{"formula": "monoclinic sodium trititanate (Na2Ti3O7)", "sg": "P2_1/m, no. 11", "xc": "DFT (PBEsol)", "remark": "the highest of several in any direction", "LO phonon frequency at Γ [1/cm]": 935}
{"formula": "anatase TiO2", "sg": "I41/amd", "xc": "B3LYP", "remark": "the highest of several in any direction", "LO phonon frequency at Γ [1/cm]": 862}
{"formula": "spinel ZnGa2O4", "sg": "Fd-3m", "xc": "HSEsol", "remark": "the highest of several", "LO phonon frequency at Γ [1/cm]": 693}
{"formula": "corundum-type Mg4Ta2O9", "xc": "revPBE", "remark": "the highest of several in any direction", "LO phonon frequency at Γ [1/cm]": 766}
{"formula": "orthorhombic potassium thioantimonate (K3SbS4)", "sg": "Cmc2_1, no. 36", "xc": "PBE0", "remark": "the highest of several in any direction", "LO phonon frequency at Γ [1/cm]": 401}
{"formula": "orthorhombic antimony selenoiodide (SbSeI)", "sg": "Pnma, no. 62", "xc": "HSEsol", "remark": "the highest of several in any direction", "LO phonon frequency at Γ [1/cm]": 231}
{"formula": "monoclinic gallium(III) sulfide", "sg": "Cc, no. 9", "xc": "r2SCAN+D4", "remark": "the highest of several in any direction", "LO phonon frequency at Γ [1/cm]": 435, "lab value": "Ga2S3 (γ, F-43m): zone-centre LO phonon = 10.8 THz (298 K, infrared reflectivity)"}
{"formula": "KNb3O8", "sg": "Cmcm", "xc": "r2SCANh", "remark": "the highest of several in any direction", "LO phonon frequency at Γ [1/cm]": 1021}
{"formula": "1T-ZrSe2", "sg": "P-3m1", "xc": "DFT (r2SCAN)", "remark": "the highest of several in any direction", "LO phonon frequency at Γ [1/cm]": 260}
{"formula": "scheelite-type barium tungstate", "sg": "I4_1/a, no. 88", "xc": "DFT (LDA)", "remark": "the highest of several in any direction", "LO phonon frequency at Γ [1/cm]": 901}
{"formula": "tarapacaite (potassium chromate)", "xc": "r2SCAN+rVV10", "remark": "the highest of several in any direction", "LO phonon frequency at Γ [1/cm]": 992}
{"formula": "orthorhombic BiCu3S3", "sg": "P2_12_12_1, no. 19", "xc": "DFT (LDA)", "remark": "it relaxed far from the starting structure; the highest of several in any direction", "LO phonon frequency at Γ [1/cm]": 368}
{"formula": "calomel (mercurous chloride)", "xc": "RPBE", "remark": "it relaxed far from the starting structure; the highest of several in any direction", "LO phonon frequency at Γ [1/cm]": 303}
{"formula": "orthorhombic cesium sulfate", "xc": "r2SCAN+D4", "remark": "the highest of several in any direction", "LO phonon frequency at Γ [1/cm]": 1154}
{"formula": "cryolite-type potassium hexafluoroyttrate", "sg": "P2_1/c, no. 14", "xc": "DFT (PBEsol)", "remark": "the highest of several in any direction", "LO phonon frequency at Γ [1/cm]": 463}
{"formula": "orthorhombic gadolinium orthoferrite (GdFeO3)", "sg": "Pnma, no. 62", "xc": "r2SCAN+D4", "remark": "the highest of several in any direction; with HSE06's ε∞", "LO phonon frequency at Γ [1/cm]": 671}
{"formula": "ZnCo2O4", "sg": "Fd-3m", "xc": "PBE+D3", "remark": "the highest of several", "LO phonon frequency at Γ [1/cm]": 644}
{"formula": "rock-salt lanthanum monosulfide", "sg": "Fm-3m, no. 225", "xc": "BEEF-vdW", "remark": "the same as its TO mode, since it is a metal in this method", "LO phonon frequency at Γ [1/cm]": 248}
{"formula": "zinc aluminate spinel", "sg": "Fd-3m, no. 227", "xc": "r2SCAN+D4", "remark": "the highest of several", "LO phonon frequency at Γ [1/cm]": 837}
{"formula": "monoclinic Li3NiCoMnO6", "sg": "C2, no. 5", "xc": "r2SCAN+D4", "remark": "the highest of several in any direction; with HSE06's ε∞", "LO phonon frequency at Γ [1/cm]": 709}
{"formula": "rutile manganese(II) fluoride", "sg": "P4_2/mnm, no. 136", "xc": "DFT (PBE)", "remark": "the highest of several in any direction", "LO phonon frequency at Γ [1/cm]": 450}
{"formula": "LiYF4", "sg": "I41/a", "xc": "BLYP", "remark": "the highest of several in any direction", "LO phonon frequency at Γ [1/cm]": 543}
{"formula": "cubic ytterbium telluride (YbTe)", "sg": "Fm-3m, no. 225", "xc": "revPBE+D3", "remark": "the same as its TO mode, since it is a metal in this method", "LO phonon frequency at Γ [1/cm]": 131, "lab value": "zone-centre LO phonon = 145 cm⁻¹ (IR)"}
{"formula": "orthorhombic lithium metagermanate (Li2GeO3)", "sg": "Cmc2_1, no. 36", "xc": "revPBE", "remark": "the highest of several in any direction", "LO phonon frequency at Γ [1/cm]": 839}
{"formula": "scheelite-type strontium molybdate", "sg": "I4_1/a, no. 88", "xc": "revPBE+D3", "remark": "the highest of several in any direction", "LO phonon frequency at Γ [1/cm]": 892}
{"formula": "wurtzite beryllium oxide", "xc": "r2SCAN+D4", "remark": "the highest of several in any direction", "LO phonon frequency at Γ [1/cm]": 1119, "lab value": "zone-centre LO phonon = 1097 cm⁻¹ (wurtzite (bromellite), E1)"}
{"formula": "tetragonal tungsten oxytetrachloride (WOCl4)", "sg": "I4, no. 79", "xc": "DFT (PBE)", "remark": "the highest of several in any direction", "LO phonon frequency at Γ [1/cm]": 890}
{"formula": "monoclinic magnesium tungstate", "xc": "PBE+D3", "remark": "the highest of several in any direction", "LO phonon frequency at Γ [1/cm]": 897}
{"formula": "olivine lithium nickel phosphate", "xc": "hybrid DFT (HSE06)", "remark": "the highest of several in any direction", "LO phonon frequency at Γ [1/cm]": 1194}
{"formula": "cubic silicon pyrophosphate", "sg": "Pa-3, no. 205", "xc": "BLYP", "remark": "the highest of several", "LO phonon frequency at Γ [1/cm]": 1273}
{"formula": "chalcopyrite silver gallium sulfide", "sg": "I-42d, no. 122", "xc": "DFT (PBE)", "remark": "the highest of several in any direction", "LO phonon frequency at Γ [1/cm]": 365}
{"formula": "rock-salt cobalt(II) oxide", "sg": "Fm-3m, no. 225", "xc": "revPBE", "remark": "the mean of the levels into which its lower symmetry splits it; the same as its TO mode, since it is a metal in this method", "LO phonon frequency at Γ [1/cm]": 327, "lab value": "zone-centre LO phonon = 520 cm⁻¹ (rock-salt, neutron scattering)"}